Ge incorporated on the Al sublattice in Al2Ru (space group P4/mmm, No. 123) (site fraction 1/16) was studied in GGA-PBE, where its DOS within ~0.4 eV of EF equals 0.370 states/eV per atom.
Mn incorporated on the Cu sublattice (site 2 of 2) in kesterite-type SnZnCu2S4 (doped with 12.5% manganese and biaxially strained by -0.8% in the (001) plane) was studied in GGA-PBE (remark: doubtful: the moment doesn't fit the electron count, so bands are partly filled on this k-mesh), where its total spin moment ms of the cell equals 4.414 μ_B and its maximum site-projected spin moment equals 4.158 μ_B.